Relaxed structures from a DFT study of the reaction NiCp(NO)* + H* → Ni(NO)* + CpH* on Al/Ni-terminated NiAl(110) precovered with 10.7 H per nm²

They can include metastable forms and reference structures, such as a clean host or a free molecule. Learned potentials proposed many of the starting structures, and made any amorphous part.

A slab (Al32H10Ni32), relaxed in rev-vdW-DF2 with the first 32 atoms held:
74
Lattice="9.9787 0 0 -3.3262 9.408 0 0 0 25" pbc="T T F"
Ni 0 0 6
Al 2.495 0 6
Ni 4.989 0 6
Al 7.484 0 6
Al -0.832 2.352 6
Ni 1.663 2.352 6
Al 4.158 2.352 6
Ni 6.652 2.352 6
Ni -1.663 4.704 6
Al 0.832 4.704 6
Ni 3.326 4.704 6
Al 5.821 4.704 6
Al -2.495 7.056 6
Ni 0 7.056 6
Al 2.495 7.056 6
Ni 4.989 7.056 6
Al 0.832 1.176 8.037
Ni 3.326 1.176 8.037
Al 5.821 1.176 8.037
Ni 8.316 1.176 8.037
Ni 0 3.528 8.037
Al 2.495 3.528 8.037
Ni 4.989 3.528 8.037
Al 7.484 3.528 8.037
Al -0.832 5.88 8.037
Ni 1.663 5.88 8.037
Al 4.158 5.88 8.037
Ni 6.653 5.88 8.037
Ni -1.663 8.232 8.037
Al 0.832 8.232 8.037
Ni 3.326 8.232 8.037
Al 5.821 8.232 8.037
Al 2.54 0 10.026
Al 4.159 2.346 10.007
Ni 6.636 2.357 10.02
Al 0.814 4.696 10.03
Al 7.541 0.024 10.055
Ni 1.658 2.345 10.06
Al 9.139 2.318 10.058
Ni -1.655 4.686 10.112
Ni 3.329 4.707 10.073
Al 5.818 4.726 10.081
Ni -0.035 7.041 10.15
Al 2.5 7.045 10.088
Al 7.488 7.029 10.124
Ni 5.011 7.081 10.091
Ni -3.286 9.37 10.089
Ni 1.705 9.396 10.067
Al 7.475 3.439 12.046
Ni 0.021 3.509 12.041
Ni 4.907 3.482 12.01
Ni 3.425 8.291 11.991
Al 0.878 1.208 12.057
Ni 3.395 1.214 12.065
Al 5.858 1.156 12.073
Al 2.49 3.526 12.098
Ni 1.563 5.784 12.06
Al 4.067 5.897 12.149
Ni -1.519 8.431 12.099
Al -0.935 5.906 12.189
Al 5.975 8.106 12.178
Al 0.966 8.179 12.162
Ni 8.32 1.181 12.323
Ni 6.522 5.621 12.385
H 4.411 2.19 13.005
H 0.5 4.841 13.016
H 4.622 9.048 13.027
H -0.381 9.277 13.015
H -0.395 2.09 13.062
H 5.985 4.185 13.075
H 7.239 1.907 13.257
H 5.624 6.535 13.318
H -2.587 8.5 13.283
H 7.762 5.695 13.415
